Simulation summary

Compound; Space group; Functional; Remark; Energy of mixing from PbSnS2 and PbSnSe2 in the Pmm2 structure [meV/atom]
PbSnSeS; C2; PET-OMAD-S (machine-learned potential); doubtful: the cell and its end members may not have kept one structure; 4.044